First-principles data

Ir1 Pt3 Sn8 (space group Pm-3m, no. 221); MACE-MPA-0 (machine-learned potential); E_f: -0.4 eV atom⁻¹
SrAu2GaSn (space group I-4m2); LDA; E_f: -0.6 eV atom⁻¹
Ag1 Ba1 Cu1 Zn1 (space group R3m, no. 160); AM05; E_f: -0.1 eV atom⁻¹
Ca2Pd2Li (space group Immm); vdW-DF-cx (remark: doubtful: it includes the strain energy of another functional's geometry); E_f: -0.6 eV atom⁻¹